{"compound": "Cu on Si's site near the interface of pseudomorphic Si0.75Ge0.25 on Si(001)", "system": "2.0 Å into the Si0.75Ge0.25 from interface 1, at a site bonded to 4 Si", "method": "HSE06 hybrid DFT", "remark": "one site in one model; one charge is only metastable", "vertical level above valence band of Si0.75Ge0.25 (charge -3 to -2) [eV]": 0.95, "relaxation energy after the vertical transition (charge -3 to -2) [eV]": 0.13, "mass-weighted displacement ΔQ between the charge states (-2/-3) [amu^½ Å]": 1.7}
{"compound": "hexagonal ZrB₂", "space_group": "P6/mmm, No. 191", "system": "point defect Au_Zr", "method": "r2SCAN meta-GGA", "Bader charge of Au [e]": -0.14, "magnetic moment of Au [μB]": 0, "relaxation volume [Å³]": 1.8, "shortest Au-B distance [Å]": 2.42, "shortest Au-Zr distance [Å]": 2.90}
{"compound": "bare Ir(111)", "system": "F atom (bonded to Ta, and to Ir of the surface; one of 2 alike) of intact adsorbed TaF5, coverage 0.98 per nm²", "method": "PBEsol ΔSCF on r2SCAN+rVV10 geometries", "remark": "its lab check passed, but had no case like this", "core-level F 1s binding energy (from the Fermi level, calibrated to one measured line) [eV]": 684.02}
{"compound": "hexagonal Co", "space_group": "P6₃/mmc, No. 194", "system": "pure shear stress on the (10-10) plane in the [0001] direction", "method": "DFT (PBEsol)", "shear modulus (at small strain) [GPa]": 113}
{"compound": "H₂F₃⁻-mediated Si–N bond breaking in the Si(NH₂)F₂-NHSiH₃ cluster model of silicon nitride in water", "system": "3 additional explicit water molecules, 1 M etchant, associative mechanism", "method": "r2SCAN-D4/SMD//B3LYP-D4", "remark": "this method missed its lab check; the change with temperature is unreliable; another path, with a much lower barrier, may be taken instead; ωB97M-V's Si-N barriers are far below those from measured etch rates", "log10 of the Eyring rate per bond in s⁻¹ (80 °C, 1 mol/L of etchant)": 7.6}
{"compound": "a-InZnO (In:Zn = 5:1)", "system": "O atom (of a hydroxyl; neighbours In at 2.14 Å (which has 5 O), In at 2.22 Å (6 O), In at 2.33 Å (5 O); H at 1.001 Å; 1.0 Å from the defect) at interstitial H (charge +1; as a hydroxyl; nearest metals In at 2.5 Å, In at 2.6 Å, In at 2.7 Å, In at 2.9 Å and In at 3.0 Å)", "method": "r2SCAN with a full core hole", "remark": "such values missed their lab check; a learned potential made the glass", "shift of the onset of the O K-edge absorption (relative to the same atom without the defect) [eV]": 2.01, "shift of the centroid of the O K-edge absorption (relative to the same atom without the defect) [eV]": 1.13}
{"compound": "gaseous Co(acac)(C4H6)", "system": "name: (acetylacetonato)(butadiene)cobalt", "method": "G0W0@ωB97X-D3(BJ)//ωB97X-D3(BJ)", "remark": "not checked against measurements; spin-contaminated", "binding energy of occupied level 31 (counted from the highest, with levels of like energy grouped) [eV]": 16.1, "binding energy of occupied level 32 (counted from the highest, with levels of like energy grouped) [eV]": 16.2, "binding energy of occupied level 33 (counted from the highest, with levels of like energy grouped) [eV]": 16.9, "binding energy of occupied level 34 (counted from the highest, with levels of like energy grouped) [eV]": 17.4, "binding energy of occupied level 35 (counted from the highest, with levels of like energy grouped) [eV]": 17.8, "binding energy of occupied level 36 (counted from the highest, with levels of like energy grouped) [eV]": 19.1}
{"compound": "monoclinic HfO₂", "space_group": "P2₁/c, No. 14", "system": "Vac_O-Hᵢ, O site, CN = 4 (Hf), d_avg = 2.20 Å, M = 0 μB (q = -1), 1 μB (q = -2)", "method": "DD-r2SCAN", "remark": "such values missed their lab check", "vertical photoionization energy (electron release from charge -2) [eV]": 1.48}
{"compound": "clean anatase TiO₂(101) surface", "system": "N atom (bonded to N and C) of intact adsorbed benzotriazole, surface coverage 0.86 nm⁻²", "method": "r2SCAN+rVV10", "bond length N-N [Å]": 1.29, "bond length N-C [Å]": 1.36, "height above the adsorbate-free surface's top heavy atom [Å]": 2.2}
{"compound": "oxygen vacancy (V_O) in the vicinity of the HfO₂/GaN(0001) interface", "system": "a-HfO₂/GaN(0001) Ga-face, interface 1, 3.3 Å into the a-HfO₂, site bonded to 4 Hf", "method": "r2SCAN meta-GGA", "remark": "one site in one model; one charge is only metastable; the defect moves or rebonds away from this site; not converged with the cell's size; a lower structure may be missing; the same calculation in HSE06 missed its lab check", "transition level above valence band of GaN (+2/-2) [eV]": 3.43}
{"compound": "gaseous LaH", "system": "name: lanthanum monohydride", "method": "binary-encounter-Bethe (BEB) theory on G0W0 levels//ωB97X-D3(BJ)", "remark": "not checked against measurements; spin-contaminated", "peak total electron-impact ionization cross section [Å²]": 9.71, "electron energy at the peak of the ionization cross section [eV]": 38}
{"compound": "AgCl(100)", "system": "reaction Ag* + CO(g) → Ag(CO)* at a top Ag atom (originally bonded to 4 Cl), cell area 1.81 nm²", "method": "RPBE//r2SCAN+rVV10", "remark": "not checked against measurements; the whole slab distorted, so it may not be the real surface", "reaction energy of the ligand's uptake [eV]": -0.07}